dicobalt hexacarbonyl tert-butylacetylene adsorbed on bare β-Ga2O3(010), coverage 0.73 × 10¹⁴ cm⁻², molecular state; RPBE-D3//r2SCAN+rVV10 (remark: not checked against measurements; the surface is metastable, as it has a lower form); adsorption energy (negative if bound) -1.14 eV
MgO in Fm-3m, manganese incorporated on the magnesium sublattice (Mn_{Mg}), charge +2, spin 3/2, about Oh symmetry, nucleus: O with 6 Mg at 2.09 to 2.12 Å, 3.62 Å from the atom with the most spin, mean of 8 alike; r2SCAN on HSE06 geometries (remark: in a test radical the isotropic part was over 25% off the all-electron value); a_iso(¹⁷O) -0.40 MHz; electron–nuclear dipolar coupling constant T for ¹⁷O (A∥ = A_iso + 2T) -0.25 MHz
amorphous In-Ga-O with In:Ga = 1:2, O atom (bonded to 2 In and 1 Ga; 3.36 Å from the defect) at interstitial H (charge +1; as a hydroxyl; nearest metals Ga at 2.6 Å, Ga at 2.6 Å, Ga at 2.7 Å, Ga at 3.1 Å and In at 3.3 Å); DFT (r2SCAN) (remark: such values missed their lab check; a learned potential made the glass; includes a lasting rearrangement of the glass); ¹⁷O quadrupole coupling constant (C_Q) 5.50 MHz; electric field gradient asymmetry parameter 0.42
palladium in place of an zirconium atom in amorphous Ni50Zr50, arithmetic mean over sites; DFT (r2SCAN) (remark: this method missed its lab check; a learned potential made the glass; only 1 site gave a value; sites were chosen for an easy hop of the host's atom); vacancy-hop activation energy relative to Zr self-diffusion (migration barrier difference minus binding energy) 0.58 eV
bimolecular gas-phase exchange RhCl3 + SiH2Cl2 → RhHCl2 + SiHCl3; r2SCAN-D4//ωB97X-D3(BJ) (remark: not checked against measurements; a ground state's spin is unsure); ΔH‡ (298 K, singlet path, vs. separated reactants) -96.1 kJ/mol
Al2O3 on 4H-SiC(0001), O atom (bonded to 3 Al at 1.79 to 1.96 Å; 4.8 Å from the defect's centre; 4.0 Å into the amorphous Al2O3 from the interface at the C face (000-1) of 4H-SiC) at an O vacancy (charge -2; 1.8 Å into the amorphous Al2O3 from the interface at the C face (000-1) of 4H-SiC) in a stack; r2SCAN ΔSCF on HSE06 geometries (remark: atoms' shifts narrowly missed their lab check; one small model of the interface); ΔE_B(O 1s) referenced to the average line position inside the a-Al2O3 layer without the defect -0.61 eV
Ni3Si in Pm-3m, Pt migration by the vacancy mechanism, on Ni's site, paired with a vacancy of Ni; optB86b-vdW on r2SCAN geometries (remark: not checked against measurements); vacancy–solute binding energy, positive for attraction 0.21 eV
C₃-back-bonded Si dangling bond near the polar-face interfaces of nitrided SiO2 with 4H-SiC, 0.7 Å into the 4H-SiC from interface 1, the Si face, (0001), of 4H-SiC against nitrided SiO2, total charge 0, reaction: Si-H + NH3 → Si-NH2 + H2; RPBE + transition-state theory with a kT/h prefactor (remark: one path at one site in one model; an end point may not be fully relaxed; not checked against measurements); base-10 logarithm of the zero-point-corrected forward rate in s⁻¹ at 125 °C 8.5; base-10 logarithm of the zero-point-corrected forward rate in s⁻¹ at 400 °C 10.5
β-Si3N4, silver incorporated on the silicon sublattice (Ag_{Si}), charge 0, spin 3/2, about Cs symmetry, nucleus: Ag with 4 N at 1.97 to 2.05 Å, part of the defect, 1.97 Å from the atom with the most spin; r2SCAN on HSE06 geometries (remark: transition-metal guests' couplings missed their lab check; the orbital term is left out, and may be large); b(¹⁰⁷Ag) (A∥ = a + 2b) -5.31 MHz
*CH3OH → *CH3O + *H on CH2CHCH2*-precovered Ru(0001), 2.9 CH2CHCH2* nm⁻², cell cross-section 1.02 nm^2; optB88-vdW//rev-vdW-DF2 (remark: the same calculation in rev-vdW-DF2 missed its lab check on clean surfaces' barriers; it binds differently on the clean surface); difference in gas-referenced transition-state energy between the covered and clean surfaces (covered − clean) -0.02 eV
cubic Sc2O3 in Ia-3, nitrogen–magnesium defect pair (N_{O}–Mg_{Sc}), charge 0, on the Sc site with 6 O at 2.08 to 2.16 Å, atom: Sc with 1 N at 2.04 Å and 5 O at 2.05 to 2.13 Å, 2.0 Å from the defect; HSE06 ΔSCF on r2SCAN geometries (remark: such values missed their lab check, which had only other elements); ΔE_B(Sc 2p) relative to the same site in the perfect lattice -1.00 eV; Sc 2p core-level binding energy shift relative to the average over Sc sites in the perfect crystal -1.03 eV
zinc-blende GaP in F-43m, zirconium incorporated on the gallium sublattice (Zr_{Ga}), charge -1, spin 1, about Td symmetry, nucleus: Zr with 4 P at 2.51 to 2.52 Å, part of the defect and with the most spin; hybrid DFT (HSE06) (remark: not checked against measurements); quadrupole interaction constant eQV_zz/h for zirconium-91 0.00 MHz
the reaction Rh(CH2CHCH2)3* → Rh(CH2CHCH2)2(CH2CHCH)* + H* on Rh(100); rev-vdW-DF2 (remark: this method missed its lab check; a bond is so stretched that an adsorbate may be little more than its pieces; it probably has a faster way to split); transition-state energy relative to the adsorbed reactant 0.24 eV
the aqueous reaction CH3C(O)OOH + GeH2F(SiH3) → CH3COOH + GeH2F(OSiH3), undissociated molecules at 1 mol/L in pure water, no explicit solvent; ωB97M-V/SMD//B3LYP-D4 (remark: checked against only a few measurements); reaction free energy at 25 °C -450.1 kJ/mol; reaction electronic energy -456.9 kJ/mol
a-Al2O3 with 7.2 F/nm², ligand transfer F* + GeCl4 → Cl* + GeFCl3, which hands Cl to a top Al atom (originally bonded to 2 O and 2 F), 1.11 nm^2 surface supercell; RPBE//r2SCAN+rVV10 (remark: not checked against measurements; one patch of a glass that a learned potential made; the surface is metastable, as it has a lower form); ΔE_ads before reaction (negative if bound) 0.21 eV; overall reaction energy, separated reactants to separated products 0.38 eV; reaction energy to the adsorbed products, referenced to the separated reactants, excluding desorption 0.67 eV; energy of the desorbed gaseous product relative to its adsorbed state -0.29 eV
Sn-alloyed polar Pca2₁ Hf0.5Zr0.5O2 with Sn on 6.25% of cation sites, (001)-oriented film at -2% epitaxial strain, biaxial, one Hf15Zr15Sn2O64 special quasirandom structure, uniform switching through the Pbcm phase, oxygen ions passing through the cation planes; DFT (LDA) (remark: not checked against measurements); energy of the polarization-reversed state with respect to the starting state, for a fixed dopant arrangement 0.5 meV per formula unit; spontaneous polarization P_s (half the switched charge along c) 67.3 μC cm⁻²